[PBEsol ΔSCF on r2SCAN+rVV10 geometries] bare Ru(0001), C atom (bonded to 3 H and C; C-C 1.50 Å; one of 2 alike) of intact adsorbed (3-aminopropyl)triethoxysilane, coverage 0.63 per nm² (remark: not checked against measurements): core-level C 1s binding-energy shift (relative to C bonded to 3 H and C in gaseous APTES, after adding the adsorbate-free surface's work function) = -0.22 eV
[r2SCAN+rVV10] clean Si(001)-2×1 with rebonded SB steps, reaction NH3(g) → NH2* + H* (dissociative adsorption) at the two atoms of the upper terrace's last dimer (bare Si and bare Si), 4.73 nm² cell (remark: this method missed its lab check on barriers; the steps were kept buckled, though a level form with spins is lower in some methods): activation barrier (from the adsorbed state) = 1.09 eV, transition-state energy (relative to the separated reactants) = -0.51 eV, reverse barrier = 1.71 eV
[PBEsol ΔSCF on r2SCAN+rVV10 geometries] clean (100)-oriented TiN surface, C atom (bonded to O and Ru, and to Ti of the surface; one of 2 alike) of intact adsorbed RuCpEt(CO)2, adsorbed at an areal density of 0.86/nm² (remark: its lab check passed, but had no case like this): core-level C 1s binding energy (from the Fermi level, calibrated to one measured line) = 285.51 eV
[hybrid DFT (HSE06)] monoclinic gallia, pair made of Mg on the Ga site and Fe on the Ga site, charge -1, spin 5/2, on the Ga site with 6 O at a mean 2.00 Å and the Ga site with 6 O at a mean 2.00 Å, about C1 symmetry, nucleus: O with 1 Ga at 1.81 Å, 1 Fe at 1.89 Å and 1 Mg at 2.04 Å, 1.89 Å from the atom with the most spin: isotropic ¹⁷O hyperfine coupling a = -14.4 MHz, axial ¹⁷O hyperfine coupling b (A∥ = a + 2b) = -2.30 MHz, quadrupole coupling eQVzz/h of ¹⁷O = -3.99 MHz, field-gradient asymmetry η = 0.48, net spin on the atom (in its Voronoi cell) = 0.184 electrons, net s spin on the atom (in its PAW sphere) = 0.009 electrons
[r2SCAN+rVV10] isolated slab with 8 metal-atom layers built from bulk ferroelectric Pca21 Hf₀.₅Zr₀.₅O₂ in the (101) orientation, polarization along c, alternating Hf and Zr planes, 1 O per 37 Å² cell on each surface replaced by 2 Cl each (remark: not checked against measurements): energy of the crystal that it was cut from relative to the bulk monoclinic (P21/c) phase = 38.7 meV per cation
[DD-PBE0 on HSE06 geometries] alpha-aluminium oxide [R3̄c], pair made of Y on the Al site and Ga on the Al site, charge -1, spin 1/2, about C1 symmetry, nucleus: Ga with 4 O at 1.88 to 2.23 Å, part of the defect and with the most spin (remark: this charge is never the stable one): net spin on the atom (in its Voronoi cell) = 0.420 electrons
[RPBE//rev-vdW-DF2] TiBr₄ on the Si-terminated TiSi₂(111) slab (Strukturbericht C54, initial I adatom density 5.9 per nm²), lateral cell area: 1.36 nm² (remark: the same calculation in rev-vdW-DF2 missed its lab check on clean surfaces; an adsorbed state may be short-lived; the layer has a lower arrangement that the search missed; it binds differently on the clean surface): change in adsorption energy from the clean surface (positive if weaker) = -0.02 eV
[HSE06 on r2SCAN geometries] amorphous 3:2:1 indium-gallium-zinc oxide, H atom (neighbours Ga at 1.60 Å (which has 3 O), Zn at 1.62 Å (3 O); nearest O at 2.53 and 2.55 Å) at an O vacancy holding one H (charge +1; as H on metal; the missing O was bonded to 1 In, 1 Ga and 2 Zn; nearest metals Ga at 1.9 Å, Zn at 2.3 Å, In at 2.5 Å, Zn at 2.6 Å and Ga at 3.2 Å) (remark: such values missed their lab check, which had only other elements; a learned potential made the glass; includes a lasting rearrangement of the glass): quadrupole coupling C_Q of ²H = 0.091 MHz, field-gradient asymmetry η = 0.44
[optB88-vdW//rev-vdW-DF2] NH adsorbed on the Rh(211) surface with 9.4 preadsorbed NH per nm², lateral cell area: 1.07 nm² (remark: the same calculation in rev-vdW-DF2 missed its lab check on clean surfaces): formation energy (against NH3(g) and H2(g)) = 1.09 eV, change in adsorption energy from the clean surface (positive if weaker) = 1.32 eV
[CCSD(T)//ωB97X-D3(BJ)] the gas-phase ion-pair formation e⁻ + MgCp(SMe) → MgCp⁺ + SMe⁻ + e⁻ (remark: not checked against measurements): thermochemical threshold energy at 0 K = 8.06 eV
[DFT (PBEsol)] hydroxylated α-cristobalite SiO₂(101) (single silanols, 4.9 OH/nm²), band of the O-H stretch of hydrogen-bonded OH bonded to Hf (one mode per cell) at the reacting site before the step O-Hf(C5H5)(OH)2* + H2O → O-Hf(OH)3* + CpH (earlier: HfCp(NMe2)3 binds at O-H and loses NMe2 as HNMe2, then H2O replaces the grafted group's NMe2 with OH, releasing HNMe2 (twice)), A_cell = 1.6 nm² (remark: not checked against measurements): infrared intensity (per cell, field normal to the surface) = 150 km/mol
[HSE06 on r2SCAN geometries] amorphous 1:3:2 indium-gallium-zinc oxide, O atom (bonded to 2 Ga and 2 Zn at 1.83 to 2.11 Å), melt-quench model no. 6, without defects (remark: such values missed their lab check; a learned potential made the glass): quadrupole coupling C_Q of ¹⁷O = 4.21 MHz
[harmonic transition-state theory on optB88-vdW//rev-vdW-DF2] HCO* dissociation to CO* + H* at the (100) surface of iridium (remark: the same calculation in rev-vdW-DF2 missed its lab check on barriers; the saddle is mainly another motion than the bond's breaking): log10 of the forward rate constant in s⁻¹ (200 °C) = 7.7, log10 of the forward rate constant in s⁻¹ (300 °C) = 8.9, log10 of the forward rate constant in s⁻¹ (400 °C) = 9.7, log10 of the backward rate constant in s⁻¹ (300 °C, per site at unit coverages) = -1.5
[PBEsol + Kubo-Greenwood] a-Ti₄₅Al₃₀O₂₅, simulated melt quench, clamped nuclei (remark: the same calculation in r2SCAN missed its lab check on glasses; a learned potential made the glass): residual resistivity = 232 μΩ cm
[r2SCAN on HSE06 geometries] bixbyite indium sesquioxide, pair made of Zn on the In site and Hf on the In site, net charge +1, electron spin 1/2, host In sites with 6 bonds to O averaging 2.19 Å and 6 averaging 2.19 Å, symmetry close to C1 (remark: a lower, rearranged state exists): net spin on all the Hf atoms = 0.00 electrons, net spin on all the In atoms = -0.02 electrons, net spin on all the O atoms = 0.98 electrons, net spin on all the Zn atoms = 0.04 electrons
[DFT (r2SCAN)] Mo3Si [Pm-3n], free-standing 1.12 nm thick (110) film, 13 atomic layers, both faces Si-terminated, 300 K, current along [001] (remark: not checked against measurements): ballistic conductance per width (Fermi level shifted by -0.2 eV) = 6.67 G₀/nm, ballistic conductance per width (Fermi level shifted by -0.1 eV) = 7.04 G₀/nm, ballistic conductance per width (Fermi level shifted by +0.1 eV) = 9.10 G₀/nm, ballistic conductance per width (Fermi level shifted by +0.2 eV) = 9.67 G₀/nm